r2SCAN run on non-crystalline InGaZnO₄ formed by cooling at 3 kelvin per picosecond, Zn atom (neighbours O at 1.86, 1.91 and 2.00 Å; nearest metal Ga at 2.82 Å; 1.96 Å from the defect) at an O vacancy (charge +1; the missing O was bonded to 2 In, 1 Ga and 1 Zn; nearest metals Ga at 1.5 Å, Zn at 2.0 Å, In at 2.1 Å, In at 2.6 Å and Zn at 3.3 Å) (remark: not checked against measurements; a learned potential made the glass; the isotropic part lacks core polarization; this form is never the stable one in HSE06) finished: isotropic ⁶⁷Zn hyperfine coupling = 95.0 MHz, principal ⁶⁷Zn hyperfine value (smallest in size) = 85.0 MHz, principal ⁶⁷Zn hyperfine value (middle in size) = 89.0 MHz, principal ⁶⁷Zn hyperfine value (largest in size) = 112 MHz